Calculated properties

r2SCAN+rVV10 predicts that the etch step (*Ge)GeHCl2 + HCl(g) → *GeH + GeHCl3(g) (HCl breaking the last Ge-Ge back bond) on H-terminated Ge(111) (one H per surface Ge atom) (1.25 nm² supercell) has a change in surface-normal dipole per cell at the TS vs. the pre-reaction surface (outward positive) of -0.34 e Å, a Hirshfeld charge on the reacting Cl atom at the transition state of -0.26 e, a Hirshfeld charge on the reacting H atom at the transition state of -0.03 e and an outward surface dipole change per cell from before to after the step, with any gas-phase product removed of 0.30 e Å. r2SCAN+rVV10 predicts that the etch step PF3(g) → F (on 1 In) + PF2 (on 1 As) (PF3 breaking its P-F bond) on pristine InAs(110) (1.57 nm² supercell) has a change Δp in the outward component of the cell's electric dipole moment from the starting surface to the final state with products adsorbed of -0.15 e Å. r2SCAN+rVV10 gives the etch step *Al + *OH + HCl(g) → *Al-Cl + H2O(g) (HCl turning OH into H2O; once the site has reacted with 1 HCl) on clean alpha-Al2O3 (1-102) (1.22 nm² supercell) an outward surface dipole change per cell from before to after the step, with any gas-phase product removed of -0.25 e Å. r2SCAN+rVV10 predicts that the reaction PH2* + H* → PH* + H2(g) (elimination from an adsorbed fragment; the group's H leaves with the other site's H) at two bonded surface atoms (Ge-PH2 and Ge-H) on otherwise H-covered Si(110) (1.25 nm² cell) (remark: the path's product lies well above the lowest) has an outward dipole moment change Δμ per cell after the reaction step, relative to the surface before it, excluding any gas-phase product of -0.07 e Å. r2SCAN+rVV10 predicts that the reaction N2H4 → NHNH2* + H* (dissociative adsorption) on bare monoclinic-phase HfO2(-111) (1.31 nm² surface cell) has a surface-normal dipole change per cell (outward positive), from the surface before the step to the adsorbed products of 0.44 e Å. r2SCAN+rVV10 gives the etch step (*Si)2(*SiF)SiF + F2(g) → (*Si)(*SiF)SiF2 + *SiF (F2 breaking the Si-Si back bond; doped with P; P in place of a subsurface Si, two bonds from the site) on fluorine-passivated Si(100)-2×1 surface with one fluorine atom on each dimer atom (1.18 nm² supercell) (remark: a state is metallic, and so sensitive to the k-mesh; for very heavy doping, and the dopant's effect is uncertain by about 0.1 eV) an outward surface dipole change per cell from before to after the step, with any gas-phase product removed of -0.06 e Å.